DFT results

Calculations on the reaction Rh(CH2CHCHCH2)(Cp)* + O* → Rh(cyclo[CCHCHCHCH])(CH2CHCHCH2)* + OH* on Rh(111) precovered with 10.2 O per nm² (periodic surface cell of 1.57 square nanometres) with optB88-vdW//rev-vdW-DF2 (remark: the same calculation in rev-vdW-DF2 missed its lab check on clean surfaces' barriers; the barrier may be too high, as the path starts above the reactants' lowest state; the clean surface's cell may differ in width; it binds differently on the clean surface) yield a transition-state destabilization relative to the clean surface, both energies referenced to the gas (positive = less stable) of 2.36 eV.
With RPBE//rev-vdW-DF2, we obtain for the reaction NiCl2* + Si* → NiCl* + SiCl* on Ni/Si-terminated NiSi(111) precovered with 2.6 Si per nm² (periodic surface cell of 1.16 square nanometres) a transition-state destabilization relative to the clean surface, both energies referenced to the gas (positive = less stable) of 1.28 eV.
Calculations on the dissociation of adsorbed (CH3)3CNH2 into adsorbed CH3C(CH2)(CH3)NH2 and H on C2H5-precovered Ru(0001) (4.9 C2H5 per nm²) (periodic surface cell of 1.02 square nanometres) with optB88-vdW//rev-vdW-DF2 (remark: the same calculation in rev-vdW-DF2 missed its lab check on clean surfaces' barriers; the layer has a lower arrangement that the search missed; the layer rearranges into a higher form than its reference, and a lower one may exist; the search may have missed a lower arrangement of the layer) yield a transition-state destabilization relative to the clean surface, both energies referenced to the gas (positive = less stable) of 0.91 eV.
Calculations on the reaction AlH(CH3)2* → AlH(CH3)* + CH3* on Al-terminated γ-TiAl(110) precovered with 4.4 N(CH3)2 per nm² (periodic surface cell of 1.37 square nanometres) with r2SCAN+rVV10//rev-vdW-DF2 (remark: the same calculation in rev-vdW-DF2 missed its lab check on clean surfaces' barriers; the layer rearranges into a higher form than its reference, and a lower one may exist; only an estimate, as no saddle converged; the slab's lower magnetic state isn't used; the clean surface's value is doubtful; further bonds break past the saddle) yield a transition-state destabilization relative to the clean surface, both energies referenced to the gas (positive = less stable) of 1.07 eV.
With rev-vdW-DF2, we obtain for the reaction Cu(P(CH3)3)(Cp)* → Cu(P(CH3)3)* + (Cp)* on Al-terminated θ-CuAl2(001) precovered with 16.4 H per nm² (periodic surface cell of 1.83 square nanometres) (remark: this method missed its lab check on clean surfaces' barriers; the saddle has no imaginary mode on a rigid slab; the surface itself rearranges; may include a further rebuilding of the surface) a transition-state destabilization relative to the clean surface, both energies referenced to the gas (positive = less stable) of 1.12 eV.
Calculations on AlI3* dissociation to AlI2* + I* on the (110) face of Al-terminated Al3Ti carrying 3.6 CH3CH(CH3)O per nm² (periodic surface cell of 1.4 square nanometres) with rev-vdW-DF2 (remark: this method missed its lab check on clean surfaces' barriers; the saddle has no imaginary mode on a rigid slab; the layer rearranges into a higher form than its reference, and a lower one may exist) yield a transition-state destabilization relative to the clean surface, both energies referenced to the gas (positive = less stable) of 1.44 eV.
With RPBE//rev-vdW-DF2, we obtain for Si2H6* → SiH3SiH2* + H* on Si-terminated TaSi2(10-12) with 11.8 Si/nm² preadsorbed (periodic surface cell of 1.53 square nanometres) (remark: it binds differently on the clean surface; the clean surface's value is doubtful) a transition-state destabilization relative to the clean surface, both energies referenced to the gas (positive = less stable) of 1.29 eV.
With r2SCAN+rVV10//rev-vdW-DF2, we obtain for the reaction Ni(iPr-amd)2* → Ni(iPr-amd)* + iPr-amd* on Al/Ni-terminated NiAl(110) precovered with 8.5 H per nm² (1.64 nm² cell, iPr-amd: N,N'-diisopropylacetamidinate) (remark: the same calculation in rev-vdW-DF2 missed its lab check on clean surfaces' barriers; the barrier may be far too high, as the path may not begin at the reactant's lowest pose; the surface itself rearranges; the clean surface was searched harder than the layer; DFT didn't follow the whole path; it binds differently on the clean surface) a transition-state destabilization relative to the clean surface, both energies referenced to the gas (positive = less stable) of 1.07 eV.
Calculations on the dissociation of adsorbed (CH3)2NNH2 into adsorbed CH3N(CH2)NH2 and H on C6H6-precovered Mo(110) (1.7 C6H6 per nm²) (periodic surface cell of 1.75 square nanometres) with optB88-vdW//rev-vdW-DF2 (remark: the same calculation in rev-vdW-DF2 missed its lab check on clean surfaces' barriers; the clean surface's cell may differ in width) yield a transition-state destabilization relative to the clean surface, both energies referenced to the gas (positive = less stable) of 0.26 eV.
With r2SCAN+rVV10//rev-vdW-DF2, we obtain for dissociation of adsorbed SiH4 into SiH3* and H* on Si-terminated WSi2(112) (tetragonal phase) bearing 4.0 N(CH3)2 per nm² (periodic surface cell of 1.24 square nanometres) (remark: the same calculation in rev-vdW-DF2 missed its lab check on clean surfaces' barriers; it binds differently on the clean surface) a transition-state destabilization relative to the clean surface, both energies referenced to the gas (positive = less stable) of 0.29 eV.
With rev-vdW-DF2, we obtain for the reaction (CH3)2NNH2* → N(CH3)2* + NH2* on Ir(111) precovered with 1.9 hfac per nm² (1.61 nm² cell, hfac: hexafluoroacetylacetonate) (remark: this method missed its lab check on clean surfaces' barriers; the clean surface's cell may differ in width) a transition-state destabilization relative to the clean surface, both energies referenced to the gas (positive = less stable) of -0.21 eV.
With RPBE//rev-vdW-DF2, we obtain for the reaction Ru(dmbd)(CO)3* → Ru(CH3C(CH2)C(CH2)CH2)(CO)3* + H* on Al-terminated RuAl(100) precovered with 22.3 Ru per nm² (1.61 nm² cell, dmbd: 2,3-dimethylbutadiene) (remark: the search may have missed a lower arrangement of the layer; it binds differently on the clean surface) a transition-state destabilization relative to the clean surface, both energies referenced to the gas (positive = less stable) of -3.66 eV.